Simulation summary

SevenNet-0 (machine-learned potential) predicts that HfPtNi₂ (P4/mmm, tetragonal) has a bulk modulus K of 178 GPa.